Simulation summary

According to r²SCAN+rVV10, In2SnTe (space group Cmcm) has a shear modulus of 15 GPa and a Young's modulus of 40 GPa.
According to r²SCAN, ScNi3Pt4 (space group I4/mmm) has a shear modulus of 86 GPa and a Young's modulus of 228 GPa.
At the r²SCAN+rVV10 level, MnB11S12O54 (space group P1) shows a shear modulus of 33 GPa and a Young's modulus of 77 GPa.
At the r²SCAN+rVV10 level, TaRhSi (space group Pnma) shows a shear modulus of 135 GPa and a Young's modulus of 345 GPa.